With HSE06, we obtain for a Ca_Al-C_N pair in wurtzite aluminium nitride (charge -1, spin 1/2, about C3v symmetry, nucleus: Al with 4 N at 1.87 to 1.89 Å, 4.16 Å from the atom with the most spin, mean of 6 alike) (remark: the isotropic part lacks core polarization) an isotropic ²⁷Al HFCC of 1.00 MHz and a ²⁷Al anisotropic hyperfine constant b (A∥ = a + 2b) of 0.47 MHz.